DFT-PBEsol run on CdZnS2 (cadmium zinc sulfide) in #156, P3m1 ordered phase, 12% dissimilar pairs (remark: doubtful: it includes the strain energy of another functional's geometry) finished: formation energy = -0.68 eV/atom
DFT (r2SCAN) run on AuFeOS in #67 (remark: doubtful: it includes the strain energy of another functional's geometry) finished: formation energy = -0.36 eV/atom
PBE+D3 run on Cs6AuCuO2 (cesium gold copper oxide) in #187 (remark: doubtful: it includes the strain energy of another functional's geometry) finished: formation energy = -0.52 eV/atom
MACE-MPA-0 (machine-learned potential) run on Li3Cu5O4 (lithium copper oxide) in #5 finished: formation energy = -1.00 eV/atom
PET-MAD-S 1.6 (machine-learned potential) run on InGa2P3 in Imm2 finished: formation energy = -0.46 eV/atom
LAK run on BiScO3 (bismuth scandium oxide) in #160 (remark: doubtful: it includes the strain energy of another functional's geometry) finished: formation energy = -2.59 eV/atom
DFT-PBE run on YScN2 (yttrium scandium nitride) in #123 finished: formation energy = -1.97 eV/atom
BLYP run on PtPdNi2Ge4 (platinum palladium nickel germanide) in #6 (remark: doubtful: it includes the strain energy of another functional's geometry) finished: formation energy = -0.16 eV/atom
WC run on MnTi2PbO6 (manganese titanium lead oxide) in #146 (remark: doubtful: it includes the strain energy of another functional's geometry) finished: formation energy = -2.36 eV/atom
TPSS run on CuGaSeTe in #8 (remark: doubtful: it includes the strain energy of another functional's geometry) finished: formation energy = -0.12 eV/atom
PET-OMat-S (machine-learned potential) run on LaReZn2 intermetallic in #123 finished: formation energy = 0.21 eV/atom
PET-MAD-S 1.6 (machine-learned potential) run on ZrMoCS in #187, P-6m2 ordered phase, 0% dissimilar pairs finished: formation energy = -0.92 eV/atom
SevenNet-l3i5+D3(BJ) (machine-learned potential) run on LiAu2SbI6 in #83 (remark: doubtful: it relaxed to a cell whose proportions differ from the given one's by over 8%) finished: formation energy = -0.27 eV/atom
DFT-PBE run on YCd4PO4 in #123 finished: formation energy = -1.23 eV/atom
PBE+U run on CsInV2O7 (cesium indium vanadium oxide) in #13 finished: formation energy = -2.27 eV/atom
DFT-PBE run on GaSc4InN6 (gallium scandium indium nitride) in #12 (remark: doubtful: it includes the strain energy of another functional's geometry) finished: formation energy = -1.41 eV/atom